Computed values

[r²SCAN] Ta2WMo3N4 (P4mm), (110) surface, 8.5 Å film: average nearest-neighbor distance = 2.109 Å, z_max − z_min of the slab's atomic positions = 6.721 Å, shortest nearest-neighbor distance = 2.037 Å
[HSE] HfNbTi2C4 (Cm), (010) surface, 7.8 Å film: theoretical VBM–CBM gap = 0.00 eV
[BLYP] Ca2Pt4AgGa3 (P-4m2): density of states N(E) averaged over approximately EF ± 0.4 eV = 0.371 states/eV per atom
[mBEEF] TiCu2F8 (P-3m1): E_f = -2.53 eV per atom
[LDA] BaCaN4 (C2): density of states N(E) averaged over approximately EF ± 0.4 eV = 0.473 states/eV per atom
[HSE] delafossite silver indium oxide, Pt-for-In substitution, sublattice concentration 1/7 (remark: doubtful: it includes the strain energy of another functional's geometry): ΔE_sub = 3.79 eV
[HSE] CdHg3Se2Te2 (R3m), neutral Hg vacancy defect (next to 1 Se and 3 Te), 32-atom supercell, referenced to the pure elements (remark: doubtful: it includes the strain energy of another functional's geometry): E_f = 2.11 eV
[r²SCAN] Zr6NbAu (C2/m), Ga-for-Au substitution, sublattice concentration 1/4: lattice constant a = 6.679 Å, length of lattice vector b = 6.672 Å, length of lattice vector c = 8.384 Å, average distance from the impurity site to the 8 nearest atoms = 2.939 Å, relative change in mean atomic volume = -0.263 %